Calculated properties

## InGaZnO$_{4}$ with an amorphous structure, O atom (neighbours Ga at 1.94 Å (which has 3 O), Zn at 1.97 Å (4 O), In at 2.12 Å (5 O), Zn at 2.14 Å (4 O); 3.43 Å from the defect) at an O vacancy holding one H (charge 0; as H on metal; the missing O was bonded to 1 Ga and 2 Zn; nearest metals Ga at 1.9 Å, Zn at 1.9 Å, Zn at 2.2 Å, Zn at 3.4 Å and Ga at 3.8 Å)
r²SCAN results
remark: not checked against measurements; a learned potential made the glass; it may ionize in a larger cell; this form is never the stable one in HSE06
isotropic ¹⁷O hyperfine coupling: -118 MHz
principal ¹⁷O hyperfine value (smallest in size): -107 MHz
principal ¹⁷O hyperfine value (middle in size): -107 MHz
principal ¹⁷O hyperfine value (largest in size): -139 MHz